First-principles data

According to HSE06-D3(BJ)//r2SCAN+rVV10, the reaction Sn(dmae)2* + Hdmae(g) → Sn(dmae)3* + H* (on O) (dmae = 2-dimethylaminoethoxide) at a top Sn atom (originally bonded to 5 O) on pristine rutile SnO2(110) (A = 1.29 nm² per surface cell) (remark: not checked against measurements; a state may be metastable; crowded by its periodic images; sensitive to the slab's thickness; the last uptake includes an O atom's return to its site) has a reaction energy of the ligand uptake step of -2.07 eV.
According to r2SCAN on r2SCAN+rVV10 geometries, the reaction P=O + HCl → P(Cl)-OH of one molecule with one P=O bond in P2O5-SiO2 glass with an atomic ratio Si:P of 8:1 (model composition Si32P4O74) (at a representative 1.45 Å P=O bond, attack at the P of the PO₄ unit with bonds of 1.45, 1.55, 1.55 and 1.59 Å, double-bond O linked to 1 P) (remark: barely checked against measurements; the glass is a bond-switching model; probably about 0.2 eV too low, to judge by coupled cluster on molecules) has a saddle-point energy (isolated molecule + pristine glass taken as zero) of 1.47 eV and an energy barrier relative to the most stable pre-reaction complex at the bond of 1.51 eV.
At the r2SCAN with semicore states level, an O atom (bonded to 2 Ga and 1 Zn at 1.85 to 1.96 Å) in amorphous In-Ga-Zn oxide (In:Ga:Zn = 1:3:6) (defect-free, quenched sample 5) (remark: such values missed their lab check; a learned potential made the glass) shows an electric quadrupole coupling constant C_Q of the O-17 nucleus of 4.55 MHz.
According to HSEsol, phosphorus at the selenium position (PSe) in zinc-blende SeZn (ground-state structure at each charge state q) (remark: not checked against measurements) has a lowest principal value of the force dipole tensor at defect charge q = +1, Fermi level at the top of the valence band (positive when it dilates the crystal) of 1.8 eV, an intermediate principal double-force moment of the defect (elastic dipole, positive = expansive), charge +1, Fermi level at the top of the valence band of 7.5 eV and a largest principal value of the elastic dipole tensor in charge state +1 with the Fermi level at the VBM (positive for lattice expansion) of 10.4 eV.
At the ωB97X-D3(BJ) level, the gas-phase protolysis MoCp2Cl2 + HCl → MoCpCl3 + CpH shows a ΔS of reaction at 1 bar and 298 K of 60.1 J/(mol K) and a ZPE correction to ΔH_rxn of 1.2 kJ/mol.
According to transition-state theory with Eckart tunneling on ωB97M-V//ωB97X-D3(BJ), the gas-phase ligand exchange WHF5 + SiH4 → WH2F4 + SiH3F (remark: not checked against measurements) has a log10 of the per-collision reaction probability at 100 °C in the high-pressure limit of -8.6, a log10 of the per-collision reaction probability at 200 °C in the high-pressure limit of -7.7, a log10 of the per-collision reaction probability at 300 °C in the high-pressure limit of -7.2 and a log10 of the per-collision reaction probability at 400 °C in the high-pressure limit of -6.7.
According to r2SCAN, Si on W's site paired with one W vacancy in Si2W in I4/mmm, No. 139 (remark: not checked against measurements; a lower path may exist) has a migration volume in the basal plane of 9.2 Å^3, an in-plane attempt frequency ν* (Vineyard), basal plane of 17 THz and an unstable-mode frequency (magnitude) at the saddle point for a jump in the ab plane of 3.2 THz.
At the HSE06 level, a defect pair of a nitrogen-site vacancy and arsenic at the nitrogen position (VN–AsN) in wurtzite GaN (total magnetization (μB): 0 for q = +3, 1 for q = +2, metastable minimum for q = +2) (remark: one charge is never the lowest (negative U); from an extrapolated curve; such barriers missed their lab check, and real ones can be far lower) shows a classical electron trapping barrier from configuration-coordinate potential energy curves, defect charge +3 before capture of 1.01 eV.
At the HISS level, hydrogen at an interstitial site (H_i) in wurtzite BeO (total magnetization (μB): 0 for q = +1, 1 for q = 0, metastable minimum for q = 0) (remark: one charge is never the lowest (negative U); such values missed their lab check) shows a structural relaxation energy of the q = +1 state from the atomic positions of the q = 0 state of 3.82 eV, a S_HR in charge state +1, from the geometry of charge state 0 of 36, an effective vibrational quantum ħΩ at charge +1 along the generalized coordinate Q between charge states +1 and 0 of 104 meV, a structural relaxation energy of the q = 0 state from the atomic positions of the q = +1 state of 3.13 eV, a S_HR in charge state 0, from the geometry of charge state +1 of 35 and an effective vibrational quantum ħΩ at charge 0 along the generalized coordinate Q between charge states +1 and 0 of 85 meV.
According to HSE06 on r2SCAN geometries, a Ga atom (bonded to 4 O; 3.88 Å from the defect) at interstitial H (charge -1; as H on metal; nearest metals In at 1.8 Å, In at 2.2 Å, Zn at 2.8 Å, In at 3.2 Å and Ga at 3.4 Å) in a-InGaZnO (In:Ga:Zn = 3:2:1) (remark: such values missed their lab check; a learned potential made the glass; usually not the lowest form at this charge) has a ⁷¹Ga quadrupole coupling constant (C_Q) of -16.5 MHz.
According to PBEsol ΔSCF on HSE06 geometries, an O atom (bonded to 3 Si at 1.77 to 1.88 Å; 2.2 Å from the defect's centre; 2.6 Å into the amorphous SiO2 from the interface) at an O vacancy (charge +2; 4.6 Å into the amorphous SiO2 from the interface) in a stack of m-HfO2(001) on a-SiO2 (remark: atoms' shifts narrowly missed their lab check; one small model of the interface; includes this model's interface dipole) has an O 1s XPS peak shift on the binding-energy scale, measured from the mean position inside the defect-free monoclinic-phase HfO2 of 4.30 eV, an O 1s ΔBE, initial-state part (ref. mean line inside defect-free m-HfO2) of 3.33 eV and a screening part of the O 1s XPS chemical shift, measured from the mean line position within the monoclinic HfO2 with the defect absent of 0.97 eV.
At the LAK on r2SCAN geometries level, a Zn atom (bonded to 4 O; 3.30 Å from the defect) at an O vacancy holding two H (charge 0; as two H on metals; the missing O was bonded to 3 In and 1 Ga; nearest metals Ga at 1.9 Å, In at 2.3 Å, In at 2.4 Å, In at 2.8 Å and Zn at 3.3 Å) in amorphous InGaZnO4 of low density (5.53 g/cm³) (remark: such values missed their lab check; a learned potential made the glass; includes a lasting rearrangement of the glass) shows a QCC C_Q for Zn-67 of -21.1 MHz.
According to HISS, interstitial N2 in a-In2O3 (remark: a learned potential made the glass; not checked against measurements; a lower hop is often missed; one hop doesn't show how mobile it is; the sites that gave a value needn't be typical) has a standard deviation across sites adjoining voids of the lowest barrier height ΔE‡ for one-step relocation of N2 (net charge 0) of 0.59 eV.
At the r2SCAN + T-matrix and Boltzmann transport level, silicon at the nitrogen position (SiN) in wurtzite AlN (defects with charge +1 and 2 unpaired electrons, no phonon scattering by free carriers, mean over crystal directions) (remark: this method missed its lab check on dopants that give free carriers; the defect's scattering is probably a little low; leaves out scattering by the defect's spin or reorientation) shows a k_L (300 K, defect conc. 1e17 cm⁻³) of 342 W/m·K, a lattice thermal conductivity (LTC) with 1 × 10^18 defects/cm^3 at T = 300 K of 320 W/m·K, a κ_lat(300 K) at a defect concentration of 1×10¹⁹ cm⁻³ of 227 W/m·K and a phonon thermal conductivity at 300 K and a defect density of 1 × 10²⁰ cm⁻³ of 91.8 W/m·K.
At the r2SCAN level, grain boundary diffusion of Ti along the Σ3(112)[1-10] symmetric tilt boundary of fcc Cu (remark: this method missed its lab check) shows a migration energy of the substitutional titanium–copper vacancy complex along [1-10] of 0.61 eV, a migration energy of the substitutional titanium–copper vacancy complex along [11-1] of 1.03 eV, a titanium interstitial or interstitialcy migration barrier in the [1-10] direction of 0.70 eV and a titanium interstitial or interstitialcy migration barrier in the [11-1] direction of 0.96 eV.
According to PBEsol ΔSCF on HSE06 geometries, a Ga atom (bonded to 4 N at 1.91 to 1.96 Å; 3.7 Å from the defect's centre; 3.6 Å into the Al0.25Ga0.75N from the interface at the N face (000-1) of GaN) at interstitial H (charge -1; 0.3 Å into the Al0.25Ga0.75N from the interface at the N face (000-1) of GaN) in a stack of pseudomorphic Al0.25Ga0.75N/GaN(0001) (remark: atoms' shifts narrowly missed their lab check; one small model of the interface; the alloy is an ordered stand-in; includes this model's interface dipole) has a Ga 2p binding energy minus its average over interior sites of the GaN without the defect of -0.36 eV, a gallium 2p chemical shift excluding final-state screening, referred to the average photoemission line inside the GaN without the defect of -0.39 eV and a final-state contribution to the Ga 2p binding-energy shift relative to the mean line inside defect-free GaN of 0.03 eV.
According to RPBE on r2SCAN geometries, a neutral aluminum-site vacancy (VAl) in AlIr in Pm-3m, No. 221 (remark: not checked against measurements) has an E_form vs. elemental bulk Al of 1.24 eV.
At the optB88-vdW//rev-vdW-DF2 level, the decomposition of SiHCl3* to SiHCl2* + Cl* over Co/Si-terminated CoSi(100) in the presence of coadsorbed CO (3.4 nm⁻²) (lateral cell area: 1.17 nm²) (remark: not checked against measurements; an adsorbed state may be short-lived) shows an energy change of the surface reaction, each species adsorbed on its own of -0.26 eV.
According to r2SCAN + T-matrix and Boltzmann transport, Zr on Al's site in AlSb in F-43m (charge +1, no free-carrier scattering, 1e20 defects/cm³) (remark: this method missed its lab check on dopants that give free carriers) has a mean inverse phonon lifetime at 0.5 THz from the defect mass difference alone of 0.020 ns⁻¹, a mean inverse phonon lifetime at 1 THz from the defect mass difference alone of 0.49 ns⁻¹, a mean inverse phonon lifetime at 1.5 THz from the defect mass difference alone of 8.6 ns⁻¹, a mean inverse phonon lifetime at 2 THz from the defect mass difference alone of 22 ns⁻¹ and a mean inverse phonon lifetime at 3 THz from the defect mass difference alone of 11 ns⁻¹.
At the r2SCAN+rVV10 level, one adsorbed Fe atom on the bare (110) surface of RuAl (remark: this method missed its lab check on barriers; the program warned about an electronic state; the slab's magnetism may be an artefact) shows an activation energy for adatom hopping along the easiest direction of 0.799 eV.
At the PBEsol ΔSCF on r2SCAN+rVV10 geometries level, a surface O atom (bonded to Si, and to Si of the adsorbate; 0.3 Å below the adsorbate-free surface's top heavy atom; one of 2 alike) beside the adsorbed product of the step O-H* + O-SiI3* → (O)2SiI2* + HI (earlier: SiI4 binds at O-H and loses I as HI) on amorphous SiO2 with a surface OH density of 4.1 nm⁻² (areal coverage of 0.69 per square nanometer) (remark: its lab check passed, but had no case like this; one small patch, and a learned potential made the glass; the surface is metastable, as it has a lower form; the product may have lower forms) shows an O 1s binding energy (referenced to the vacuum level of the adsorbate-free surface, calibrated to one measured line) of 538.24 eV and an O 1s binding energy shift relative to the substrate peak of 0.07 eV.
According to r2SCAN ΔSCF on r2SCAN+rVV10 geometries, a surface Ru atom (bonded to O and 9 Ru, and to Mo of the adsorbate; 1.3 Å below the adsorbate-free surface's top heavy atom) beside intact adsorbed Mo(NtBu)2(NMe2)2 on O-precovered Ru(0001) (0.25 ML, hcp sites, 2×2) (areal coverage of 0.57 per square nanometer) (remark: its lab check passed, but had no case like this) has a Ru 3d5/2 core-level binding energy relative to E_F (calibrated against one experimental peak) of 279.76 eV, a Ru 3d5/2 binding energy shift relative to the substrate peak of -0.24 eV, an initial-state contribution to the Ru 3d5/2 core-level shift relative to the substrate peak of -0.26 eV and a screening component of the substrate-referenced ruthenium 3d5/2 binding-energy shift of 0.02 eV.
At the HSE06 on r2SCAN geometries level, a Zn atom (bonded to 4 O; 2.58 Å from the defect) at interstitial H (charge +1; as a hydroxyl; nearest metals Zn at 2.4 Å, Zn at 2.5 Å, Zn at 2.6 Å, Zn at 2.6 Å and Ga at 2.8 Å) in amorphous Ga-Zn oxide (Ga:Zn = 1:5) (remark: such values missed their lab check; a learned potential made the glass) shows a QCC C_Q for Zn-67 of -17.9 MHz.
At the CCSD(T) with measured sublimation enthalpies level, the reaction Ir(hfac)(CO)2(g) + 1/4 CH3OH(g) → Ir(s) + Hhfac(g) + 9/4 CO(g) (Hhfac: hexafluoroacetylacetone (enol), hfac: hexafluoroacetylacetonate) shows a ΔH_r at 298 K of 1.04 eV.
According to DD-PBE0 on HSE06 geometries, a defect pair of sulfur at the carbon position and boron at the silicon position (SC–BSi) in 4H-CSi (4H polytype, charge 0, spin 1/2, on the hexagonal site of C and the hexagonal site of Si, about Cs symmetry, nucleus: Si with 4 C at 1.88 to 1.89 Å, 3.1 Å from the atom with the most spin, mean of 2 alike) (remark: the cell is far too small for this state; sensitive to the k-mesh) has a N↑ − N↓ in the atom's Voronoi cell of 0.017 electrons.
According to RPBE//r2SCAN+rVV10, the reaction CuCl(CO)2* + H* (on O) → Cu vacancy holding 1 H + CuCl(CO)2(g) at a top Cu atom (originally bonded to 1 O) on clean Cu2O(111) surface (A = 1.24 nm² per surface cell) (remark: not checked against measurements; a state may be metastable; its electronic state is in doubt) has a desorption energy (E_des) of the etch product of 1.08 eV.
At the TASK level, a V_N–H complex near the Si3N4/polar GaN interface (amorphous Si3N4 on GaN(0001) (Ga face), interface no. 1, 5.1 Å from the interface into the Si3N4) (remark: one site in one model; shallow levels aren't counted; the passivant doesn't stay bonded at the defect; includes a wider rearrangement of the stack; its rebonding leaves an atom further out short of a bond; its depth differs with its charge) shows a thermodynamically stable charge state for E_F at the GaN valence band maximum of 2 e and a charge state with the lowest formation energy for E_F at the CBM of GaN of 0.00 e.
At the r2SCAN+rVV10 level, HfO2 (polar orthorhombic Pca2₁) doped with Gd on 6.25% of the cation sublattice and charge-balanced by vacancies on 1.56% of O sites ((001) film, +2% biaxial strain, Hf30Gd2O63 SQS cell, homogeneous polarization switching via Pbcm with O crossing the cation planes) (remark: not checked against measurements) shows a barrier height for polarization switching of 164.9 meV per formula unit, an end-point energy difference of the switching path (final minus initial) at fixed dopant arrangement of 4.7 meV per formula unit and a switched charge density along c divided by two (P_s) of 69.5 μC/cm².
According to PBEsol, interstitial Ge in ZrSiO4 in I41/amd (in the lowest form on its migration path) (remark: a rival form or path lies close; not checked against measurements) has a lowest eigenvalue of the elastic dipole tensor in charge state 0 (positive for lattice expansion) of 12.4 eV, an intermediate eigenvalue of the elastic dipole tensor in charge state 0 (positive for lattice expansion) of 16.3 eV and a highest principal component of the elastic dipole tensor, P_max (charge state 0, positive for expansion of the host) of 23.5 eV.
According to r2SCAN on HSE06 geometries, a defect pair of an oxygen-site vacancy and germanium at the zirconium position (VO–GeZr) in baddeleyite (O2Zr) (charge -1, spin 1/2, on the O site with 3 Zr at a mean 2.09 Å, about C1 symmetry, nucleus: Zr with 6 O at 2.03 to 2.19 Å, 3.5 Å from the atom with the most spin) (remark: the isotropic part lacks core polarization; in a test radical the isotropic part was over 25% off the all-electron value) has a ⁹¹Zr anisotropic hyperfine coupling constant b (A∥ = a + 2b) of -4.66 MHz.
At the binary-encounter-Bethe (BEB) theory on G0W0 levels//ωB97X-D3(BJ) level, gaseous GaMe2(CH2Ph) (name: (benzyl)dimethylgallium) (remark: not checked against measurements) shows an E(σ_max) for electron-impact ionization of 72 eV.
According to r2SCAN+rVV10 with HSE06 band edges, copper at an interstitial site (Cu_i) in BiSbTe3 in P2/m, No. 10 (alloy with an ordered atomic arrangement) (remark: a lower state may be missing; this method missed its lab check) has a maximum stable charge state of 1 e and a lowest stable charge state q of 0.00 e.